First-principles data

Formula & Case & Functional & E(ε) − E(0) [meV per atom] & Average in-plane stress (tensile positive) [GPa] \\
\hline
beta′-MoO$_{3}$ & +1% equibiaxial strain in (001) & DFT-PBEsol & 0.646 & 0.763 \\